Simulation summary

4H-carborundum [P6_3mc], substitutional As on the Si site adjacent to substitutional Mg on the Si site, 4H polytype, charge +1, spin 1, on the hexagonal site of Si and the quasi-cubic site of Si, about Cs symmetry, nucleus: C with 3 Si at 1.85 to 1.86 Å and 1 Mg at 2.13 Å, with the most spin / DD-PBE0 on HSE06 geometries / ¹³C isotropic hyperfine parameter a_iso: 17.1 MHz / b(¹³C) (where A∥ = a + 2b): 21.9 MHz / Voronoi atomic spin population ρ: 0.464 electrons
C [Fd-3m], Be on C's site next to a vacancy of C, charge -1, spin 1/2, about Cs symmetry, nucleus: C with 4 C at 1.54 to 1.55 Å, 2.45 Å from the atom with the most spin / r²SCAN on HSE06 geometries (remark: in a test radical the isotropic part was over 25% off the all-electron value) / ¹³C isotropic hyperfine parameter a_iso: 29.2 MHz / b(¹³C) (where A∥ = a + 2b): 4.10 MHz